r2SCAN+rVV10 gives LiAl3P2Se2 (P-4m2) a net magnetic moment of 0.00 μB per atom.